First-principles data

Within HSE, CdPbTe2 in P4/mmm is found to have a density of states within about 0.2 eV of the Fermi level of 0.311 states/eV per atom.
Within GGA-PBEsol, Pt3Co2 in C2/m is found to have a formation energy of -0.05 eV/atom.